Calculated properties

TaSi2C3 [Cm], Hf substituting for Ta (site 2 of 2), 1 in 6
functional: optB88-vdW
density of states N(E) averaged over approximately E_F ± 0.4 eV: 0.244 states/eV per atom